Computed values

Calculations on P-doped Si3Ge (P-4m2, 1.04% of Si sites substituted, 3.8×10²⁰ cm⁻³) (ordered alloy, supercell with periodic neutral dopants, site neighbouring 4 Si, lattice constants from r2SCAN for the undoped host, -42m site, no spin-orbit) with DFT-r2SCAN (remark: the same calculation in HSE06 missed its lab check; another form is close in energy, and other methods may prefer it) yield an optical effective mass (undoped host with as many electrons in rigid bands) of 0.432 m_e and a unscreened plasma energy (undoped host with as many electrons in rigid bands) of 1.10 eV. With HSE06 on r2SCAN geometries, we obtain for BAs (F-43m) at 3.12% Se occupancy of the As site (1.1×10²¹ Se atoms per cm³) (without spin-orbit coupling, periodic arrangement of neutral dopant atoms, undoped bulk r2SCAN cell dimensions) (remark: this method missed its lab check) an optical effective mass (undoped host with as many electrons in rigid bands) of 0.368 m_e and a unscreened plasma energy (undoped host with as many electrons in rigid bands) of 2.07 eV. Calculations on F-43m AlP containing 3.8×10²⁰ cm⁻³ of Be_Al defects (1.56% of Al sites) (without spin-orbit coupling, periodic arrangement of neutral dopant atoms, undoped bulk r2SCAN cell dimensions) with TASK on r2SCAN geometries (remark: the same calculation in HSE06 missed its lab check) yield an optical effective mass (undoped host with as many holes in rigid bands) of 0.618 m_e and a unscreened plasma energy (undoped host with as many holes in rigid bands) of 0.921 eV. With TASK on r2SCAN geometries, we obtain for crystalline Si3Ge (P-4m2) with 1.9×10²⁰ cm⁻³ of Al impurities at 0.521% Si-site occupancy (ordered alloy, neutral dopant supercell, mm2 site bonded to 2 Si and 2 Ge, cell not relaxed after doping (undoped r2SCAN lattice), no spin-orbit) (remark: the same calculation in HSE06 missed its lab check; another form is close in energy, and other methods may prefer it) an optical effective mass (undoped host with as many holes in rigid bands) of 0.286 m_e and a unscreened plasma energy (undoped host with as many holes in rigid bands) of 0.952 eV. Calculations on InAlP2 (P-4m2) with Cd on 6.25% of the In sites (6.8×10²⁰ cm⁻³) (ordered alloy, periodic array of neutral dopants, at the undoped r2SCAN lattice, no spin-orbit coupling) with HSE06 on r2SCAN geometries (remark: this method missed its lab check) yield an optical effective mass (undoped host with as many holes in rigid bands) of 0.637 m_e and a unscreened plasma energy (undoped host with as many holes in rigid bands) of 1.21 eV. Calculations on crystalline InAlP2 (P-4m2) with 3.4×10²⁰ cm⁻³ of Mg impurities at 3.12% Al-site occupancy (long-range-ordered alloy, regularly spaced neutral dopants, constrained to the pristine r2SCAN cell, no SO coupling) with TASK on r2SCAN geometries (remark: the same calculation in HSE06 missed its lab check) yield an optical effective mass (undoped host with as many holes in jellium) of 0.581 m_e and a unscreened plasma energy (undoped host with as many holes in jellium) of 0.898 eV. With TASK on r2SCAN geometries, we obtain for crystalline InAlP2 (P-4m2) with 3.4×10²⁰ cm⁻³ of Cd impurities at 3.12% Al-site occupancy (long-range-ordered alloy, regularly spaced neutral dopants, constrained to the pristine r2SCAN cell, no SO coupling) (remark: the same calculation in HSE06 missed its lab check) an optical effective mass (undoped host with as many holes in rigid bands) of 0.580 m_e and a unscreened plasma energy (undoped host with as many holes in rigid bands) of 0.899 eV. With TASK on r2SCAN+rVV10 geometries, we obtain for N-doped HfS2 (P3̅m1), 2.08% N_S, 6.2×10²⁰ cm⁻³ (bulk layered host at its undoped r2SCAN+rVV10 lattice constants, regularly spaced neutral dopants, without spin-orbit effects) (remark: the same calculation in HSE06 missed its lab check) an optical effective mass (undoped host with as many holes in rigid bands) of 0.910 m_e and a unscreened plasma energy (undoped host with as many holes in rigid bands) of 0.970 eV. Calculations on F-43m GaP containing 7.7×10²⁰ cm⁻³ of C_P defects (3.12% of P sites) (without spin-orbit coupling, periodic arrangement of neutral dopant atoms, undoped bulk r2SCAN cell dimensions) with TASK on r2SCAN geometries (remark: the same calculation in HSE06 missed its lab check) yield an optical effective mass (undoped host with as many holes in rigid bands) of 0.436 m_e and a unscreened plasma energy (undoped host with as many holes in rigid bands) of 1.56 eV.